Calculated properties

| Crystal | Space group | Case | Method | Remark | Net p spin on the atom (in its PAW sphere) [electrons] |
|---|---|---|---|---|---|
| GaN | - | sulfur at the nitrogen position adjacent to lithium at the gallium position (S_N–Li_Ga), charge +1, spin 1, about Cs symmetry, nucleus: N with 3 Ga at 1.94 to 1.98 Å and 1 Li at 2.12 Å, with the most spin, mean of 2 alike | hybrid DFT (HSE06) | - | 0.512 |
| β-Ga2O3 | C2/m | interstitial oxygen adjacent to hafnium at the gallium position (O_i–Hf_Ga), charge 0, spin 1/2, on the Ga site with 6 O at a mean 2.00 Å, about C1 symmetry, nucleus: O with 3 Ga at 1.81 to 1.96 Å, 4.41 Å from the atom with the most spin | hybrid DFT (HSE06) | this charge is never the stable one | 0.020 |